At the DFT (r2SCAN) level, TaMnFeCo (F$\bar{4}$3m) shows a N_5d(E$_F$) of Ta in states/(eV·Ta atom) of 0.45, a N_3d(E$_F$) of Mn in states/(eV·Mn atom) of 0.26, a N_3d(E$_F$) of Fe in states/(eV·Fe atom) of 0.36 and a N_3d(E$_F$) of Co in states/(eV·Co atom) of 0.20.